r2SCAN shifted to the HSE06 gap gives Sr3Ga2N4 in No. 52 a RI (long-wavelength limit) of 2.30, a clamped-ion dielectric permittivity ε(∞) of 5.28, an index of refraction at 589 nm of 2.42, a birefringence in the long-wavelength limit of 0.082, a 589 nm birefringence of 0.080 and a V-number of 13.

r2SCAN+U shifted to the HSE06 gap gives hureaulite (Mn5(HPO4)2(PO4)2·4H2O) a RI (long-wavelength limit) of 1.64, a clamped-ion dielectric permittivity ε(∞) of 2.70, an index of refraction at 589 nm of 1.66, a birefringence in the long-wavelength limit of 0.004, a 589 nm birefringence of 0.004 and a V-number of 68. When it is measured, the size of the birefringence is 0.012 (hureaulite, at 589 nm).

r2SCAN+rVV10 shifted to the HSE06 gap gives Cs3IBr2 in No. 164 a RI (long-wavelength limit) of 1.65, a clamped-ion dielectric permittivity ε(∞) of 2.73, an index of refraction at 589 nm of 1.68, a birefringence in the long-wavelength limit of 0.003, a 589 nm birefringence of 0.003 and a V-number of 32.

r2SCAN+rVV10 shifted to the HSE06 gap gives SnNS in P21/c a RI (long-wavelength limit) of 2.89, a clamped-ion dielectric permittivity ε(∞) of 8.33, an index of refraction at 589 nm of 3.73, a birefringence in the long-wavelength limit of 0.857, a 589 nm birefringence of 1.907 and an energy at which direct absorption first reaches 1 per micrometre of 1.99 eV.